First-principles data

a bilayer of α-In2Se3-type In2S3 (fourfold side down) sliding from AbBcA BcCaB to AbBcA CaAbC stacking, sites lettered from the bottom, anions in capitals / rev-vdW-DF2 (remark: not checked against measurements; a layer's own planes slip at some shifts, so it may keep its form only by symmetry) / lattice constant (fixed at the lone layer's) 3.891 Å
Ge–S bond cleavage in GeH2(OH)-SGeH3 (a cluster model of GeS2) by HCl in aqueous solution, 3 further explicit waters, etchant at 1 mol/L, its parts already together, direct path with no adduct / LC-ωPBE-D3(BJ)/SMD//B3LYP-D4 (remark: this method missed its lab check) / Gibbs energy barrier at 25 °C (largest rise from the reactants or any minimum reached first) 60.3 kJ/mol / log10 of the Eyring rate per bond in s⁻¹ (25 °C, 1 mol/L of preassociated etchant) 2.2
bare monoclinic HfO2(001), surface Hf atom (bonded to 6 O; 0.9 Å below the adsorbate-free surface's top heavy atom) beside reacted acetylacetone (enol) (split into C5H7O2 (on Hf) and H (on O)), coverage 0.95 per nm² / r2SCAN ΔSCF on r2SCAN+rVV10 geometries (remark: its lab check passed, but had no case like this; the surface is metastable, as it has a lower form; other products may be lower; less sure for a transition metal in a compound) / core-level Hf 4f7/2 binding-energy shift (relative to the substrate's own line) -0.09 eV / initial-state part of the Hf 4f7/2 shift (relative to the substrate's own line) -0.25 eV / final-state (screening) part of the Hf 4f7/2 shift (relative to the substrate's own line) 0.16 eV
isolated slab with 4 metal-atom layers built from bulk ferroelectric Pca21 ZrO2 in the (001) orientation, polar axis c, with 2 H2O taken up on each face and 1 × (H⁺ taken off on the positive face and H⁺ added on the negative face) per 27 Å² cell / r2SCAN on r2SCAN+rVV10 geometries (remark: not checked against measurements) / surface energy (mean of both faces, relative to the crystal and free H2O at 0 K) -0.2 J/m² / energy relative to the bulk monoclinic (P21/c) phase and free H2O at 0 K -46.1 meV per cation / energy of the crystal that it was cut from relative to the bulk monoclinic (P21/c) phase 50.0 meV per cation